Simulation summary

At the DFT (PBEsol) level, Pb2ZnSSe2 in Cmc21 shows a harmonic mean of the directional hole effective masses of 0.358 mₑ.
According to DFT (PBEsol), orthorhombic Cu₅RuAl₆ in Cmmm, No. 65 has a minimum optical phonon frequency ω_min at the Γ point (imaginary modes negative) of 59.84 cm^-1.
According to MACE-MPA-0 (machine-learned potential), Sc5In3 in I4/mmm has a bulk modulus B0 of 60 GPa.
At the DFT (r2SCAN) level, Ti3Al7 in C2/m shows an a-axis lattice constant of 14.48 angstrom, a unit cell dimension b of 3.895 angstrom, a lattice parameter c of 5.628 angstrom, a theoretical density of 3.528 g/cm^3, a mean NN distance of 2.726 angstrom and a lattice parameter β (conventional cell) of 99.58 deg.
According to DFT (PBEsol), trigonal Sr₃Sc₃Ge₂NbO₁₄ in P321, No. 150 has a ΔHf of -2.9 eV per atom.
According to hybrid DFT (HSE06), NbTaCo3Ir in R3m has a magnetic moment of 1.1 μ_B/atom.
At the DFT (r2SCAN) level, cubic TiPt₄Cu in F4̄3m, No. 216 shows a cell volume per atom of 16 Å3/atom.
At the SOGGA level, tetragonal Mn₃Co₄Pb in P4/mmm, No. 123 shows a cell volume per atom of 12 Å3/atom.
At the DFT (r2SCAN) level, Pd5Zn3 in Cmmm shows an a-axis lattice constant of 6.848 angstrom, a unit cell dimension b of 8.221 angstrom, a lattice parameter c of 4.073 angstrom, a theoretical density of 10.55 g/cm^3, a mean NN distance of 2.620 angstrom and a minimum distance from Pd to its nearest neighbors of 2.539 angstrom.
At the DFT (r2SCAN) level, trigonal Eu₂YAl₆Ge₆ in P3̄1m, No. 162 shows a N(E) within ~0.4 eV of EF of 0.709 states/eV per atom, a spin polarisation in the vicinity of the Fermi level of 76.75 % and a max. atomic spin moment ms of 6.476 μB.
According to hybrid DFT (HSE06), hexagonal Hf₂CSb in P6₃/mmc, No. 194 has a ΔHf of -0.9 eV per atom.
According to DFT (PBEsol), orthorhombic BaCaPb in Pnma, No. 62 (under biaxial strain of -1% in the (100) plane) has a computed bandgap of 0.2 eV.
According to DFT (PBEsol), rhombohedral CaAu₄As₂ in R3̄m, No. 166 has a N(E) within ~0.2 eV of EF of 0.183 states/eV per atom.
According to DFT (r2SCAN), tetragonal TiNb₂Mn₃ in P4/mmm, No. 123 (+2.4% [001] uniaxial strain) has a cell volume per atom of 14 Å3/atom.
At the DFT (PBEsol) level, orthorhombic Ti₅Pb in Cmmm, No. 65 (with the lattice vectors of Ti₅Ge) shows a N(E) within ~0.2 eV of EF of 1.148 states/eV per atom.
According to DFT (r2SCAN), monoclinic FeGaO₄ in P2₁/c, No. 14 (remark: not the ground state) has a max. atomic spin moment ms of 2.357 μB.
At the DFT (r2SCAN) level, monoclinic Ni₂In₅ in C2/m, No. 12 shows a computed bandgap of 0.0 eV.
According to DFT (LDA), monoclinic TiPtRu₂ in P2₁/m, No. 11 has a computed bandgap of 0.0 eV.
At the PET-OMAD-S (machine-learned potential) level, rhombohedral In₄Al₃P₄Sb₃ in R3m, No. 160 shows a minimum optical phonon frequency ω_min at the Γ point (imaginary modes negative) of 24.86 cm^-1.
According to DFT (r2SCAN), monoclinic NbWCo₃ in Cc, No. 9 has a ΔHf of 0.1 eV per atom.
According to DFT (LDA), triclinic C₄H₆N₂O₄ in P1̄, No. 2 (at 2 GPa) (remark: doubtful) has a harmonic mean of the directional hole effective masses of 3.081 mₑ.
According to r²SCAN+rVV10, SnTiSe4 in C2/m has a N(E) within ~0.2 eV of EF of 0.280 states/eV per atom.
According to HSE06+D3(BJ), ZrSnPt3Se10 in P3m1 has a cell volume per atom of 21 Å3/atom.
According to r²SCAN+D3(BJ), Hf2TaS5Te in P3m1 has an a-axis lattice constant of 3.579 angstrom, a lattice parameter c of 18.22 angstrom, a theoretical density of 6.785 g/cm^3, a mean NN distance of 2.551 angstrom, a minimum distance from S to its nearest neighbors of 2.491 angstrom and a longest S–X distance (X = first-shell neighbor) of 2.531 angstrom.
According to hybrid DFT (HSE06), trigonal Ba₂PbTe₃ in P3̄m1, No. 164 ((0001) in-plane biaxial strain of +2%, no out-of-plane cell relaxation) has a mean NN distance of 3.456 angstrom, a minimum distance from Te to its nearest neighbors of 3.377 angstrom and a longest Te–X distance (X = first-shell neighbor) of 3.538 angstrom.
According to DFT (r2SCAN), monoclinic H₄FeO₂Cl₂ in C2/m, No. 12 (uniaxial ε_[001] = +3%, ε⊥ = 0) (remark: doubtful: the cells may be in different spin or electronic states, so their differences needn't come from the stated change) has a mean NN distance of 1.385 angstrom, a minimum distance from Fe to its nearest neighbors of 2.062 angstrom and a longest Fe–X distance (X = first-shell neighbor) of 2.062 angstrom.
At the r²SCAN+D3(BJ) level, trigonal ReSSe in P3m1, No. 156 shows a cell volume per atom of 19 Å3/atom.
At the PBEsol+DMFT level, orthorhombic Ag₂Co₅Cu in Cmmm, No. 65 shows a largest paramagnetic-state d-shell local moment at long times of 1.240 μB, a largest instantaneous d-shell magnetic moment of 1.725 μB and an effective mass enhancement of 3.649.
At the DFT (r2SCAN) level, monoclinic SnGe₅ in P2₁/m, No. 11 shows a N(E) within ~0.4 eV of EF of 0.046 states/eV per atom.
At the DFT (LDA) level, Ge3SiC4 in P-6m2 (+2% uniaxial strain along [11-20]) shows a harmonic mean of the directional hole effective masses of 0.574 mₑ.
At the AM05 level, Zr3VIn2C2 in P3m1 (remark: doubtful: it includes the strain energy of another functional's geometry) shows a ΔHf of -0.6 eV per atom.
At the EAM (force field) level, Pt5Cu3 in Cmmm shows a cell volume per atom of 13 Å3/atom.